amorphous InGaO_x (In/Ga = 1/1), O atom (bonded to 1 In and 2 Ga; 3.70 Å from the defect) at interstitial H (charge -1; as H on metal; nearest metals In at 1.8 Å, Ga at 2.9 Å, Ga at 3.0 Å, Ga at 3.2 Å and Ga at 3.3 Å)
functional: r²SCAN
remark: not checked against measurements; a learned potential made the glass; usually not the lowest form at this charge; without the cell's charged background, about 0.2 eV higher per unit of positive charge; with the core hole its sign may differ
O 1s BE shift (initial state only) vs. mean O BE of the defect-free film: -0.79 eV
O 1s binding energy shift without final-state effects, relative to the same atom in the absence of the defect: -0.14 eV